Simulation summary

Compound & Space group & System & Functional & Remark & Result & experimental value \\
\hline
K₂W₃O₉ (potassium tungsten oxide) & P3̄m1, no. 164 & -1% uniaxial strain parallel to [112̄0] & DFT (PBE) & - & calculated electronic band gap 0.00 eV & - \\
CuPt-ordered InGaSb2 & R3m & -1.2% biaxial strain in the (0001) plane & DFT (PBE) & - & E(ε) − E(0) 2.754 meV/atom; direction-averaged in-plane stress σip (positive for tension) -1.094 GPa & - \\
CaCdF₄ (calcium cadmium fluoride) & R3̄m, no. 166 & +2.25% (101̄0) biaxial strain, out-of-plane dimension fixed & DFT-LDA & - & calculated min. direct gap 4.075 eV & - \\
La₂ZnZrO₆ (lanthanum zinc zirconium oxide) & R3̄, no. 148 & - & DFT (PBEsol) & - & reciprocal of the direction-averaged inverse hole effective mass 0.949 m₀ & - \\
HfZrWN₃ (hafnium zirconium tungsten nitride) & P3m1, no. 156 & - & AM05 & - & calculated electronic band gap 0.00 eV & - \\
rhombohedral antimony(III) iodide & R3̄, no. 148 & (0001) biaxial strain, ε = +1% & PBE+D3(BJ) & without LO-TO splitting & highest Γ-point phonon frequency 161 cm-1 & unstrained SbI3 (R-3): highest zone-centre phonon 177 cm⁻¹ (powder, Au mode, dispersed in Nujol, infrared absorption) \\
K4SnO4 & P-43m & - & DFT (PBEsol) & doubtful & reciprocal of the direction-averaged inverse hole effective mass 8.422 m₀ & - \\
Rh-Co-Ni compound RhCo₂Ni & Pmm2, no. 25 & - & PET-OMat-S (machine-learned potential) & - & bulk modulus B0 154 GPa & - \\